Formula  Symmetry  System  Method  Remark  Result
Fe3Al2Si  P-3m1  Ru substituting for Fe (8-fold site), 1 in 27  AM05  -  density of states within about 0.4 eV of the Fermi level 0.907 states/eV per atom; spin polarisation near the Fermi level -29.16 %; net spin moment of the cell 8.807 μB; largest spin moment on one atom 0.448 μB
Cu4Zn2TiGeS8  Pm  -  WC  -  calculated band gap 0.96 eV
TiSn₃S₃Se₅  Pm, No. 6  -  rVV10  without LO-TO splitting  top optical phonon 321 cm⁻¹
Zr₂Ta₃Si₄  P2₁/c, No. 14  (010) slab, 10.2 Å thin film  DFT (PBEsol)  -  density of states within about 0.2 eV of the Fermi level 0.531 states/eV per atom
Ir₂CuZn  P4mm, No. 99  -  PET-OMAD-S (machine-learned potential)  without LO-TO splitting  top optical phonon 220 cm⁻¹
In₂GaN₃  P31m, No. 157  neutral Ga-site vacancy (V_Ga), cell size N_atoms = 36  HLE17  -  net spin moment of the cell 3 μB; largest spin moment on one atom 0.657 μB; median energy of the optical transitions 3.868 eV
RaCd₂P₂  P3̄m1, No. 164  (112̄0) slab, 6.6 Å thin film  HSE06 hybrid DFT  -  calculated smallest direct gap 0.987 eV
MgGa₂Te₄  R3̄m, No. 166  -  r2SCAN+rVV10  doubtful: the gap is so narrow that the bands may be inverted  mean electron mass 0.10 electron masses
Hf2Rh2Au  P4/mbm  (100) surface, 3.7 Å film  HLE17  -  work function 4.83 eV
Ti₃AgTe₆  R3̄, No. 148  (112̄0) slab, 13.1 Å thin film  HSE06 hybrid DFT  -  density of states within about 0.2 eV of the Fermi level 0.326 states/eV per atom
Ni₆ZnGa₈  R3̄, No. 148  -  MACE-MPA-0 (machine-learned potential)  -  volume 14.2 Å³ per atom
CoCuAl  P3m1, No. 156  Pt substituting for Cu (Pt_Cu), doped with 25% platinum  DFT (PBEsol)  -  lattice constant a 2.652 Å; lattice constant c 6.023 Å; mean distance from the doped site to its 12 nearest neighbours 2.617 Å; change in volume per atom 2.428 %
ordered In₀.₈₇₅Ga₀.₁₂₅As₀.₆₂₅Sb₀.₃₇₅  R3m, No. 160  -  r2SCAN meta-GGA  -  lattice constant a 4.400 Å; lattice constant c 86.42 Å
BaSrAu2Sn  C2  -  r2SCAN meta-GGA  -  volume 29.0 Å³ per atom
PdCuTe4  P2/m  -  DFT (PBEsol)  doubtful: this method may have relaxed the cell to another structure than the given one  density of states within about 0.4 eV of the Fermi level 0.547 states/eV per atom
SrGaAlSe₄  P4/nbm, No. 125  (101) slab, 12.0 Å thin film  r2SCAN meta-GGA  -  ionization potential 6.00 eV
TaFeP  Pnma, No. 62  -  rSCAN  -  calculated band gap 0.00 eV
CoNi2AgAl4  P4/mmm  -  DFT (PBEsol)  -  density of states within about 0.4 eV of the Fermi level 0.468 states/eV per atom; spin polarisation near the Fermi level -7.00 %; largest spin moment on one atom 0.384 μB
4H(b)-tantalum diselenide  -  Al substituting for Ta (Al_Ta) (site 1 of 2), 1-in-12 replacement  rVV10  -  density of states within about 0.4 eV of the Fermi level 0.558 states/eV per atom
YCo₂BGe  I4mm, No. 107  (100) slab, 7.4 Å thin film  optB88-vdW  -  calculated band gap 0.00 eV
MgMnAu2  P4/mmm  -  BLYP  -  density of states within about 0.2 eV of the Fermi level 0.426 states/eV per atom; mean Fermi velocity 7.387 10⁵ m/s; spin polarisation near the Fermi level -31.65 %; largest spin moment on one atom 3.823 μB
La2Au2Al  P4/mbm  neutral La vacancy, 30-atom cell  r2SCAN meta-GGA  -  density of states within about 0.4 eV of the Fermi level 0.699 states/eV per atom
AuBi  Fm3̄m, No. 225  (110) slab, 18.6 Å thin film  HISS+SOC  -  density of states within about 0.2 eV of the Fermi level 0.414 states/eV per atom
ordered GaP₀.₄Sb₀.₆  Imm2, No. 44  (010) slab, 10.3 Å thin film  HSEsol  -  electron affinity 4.18 eV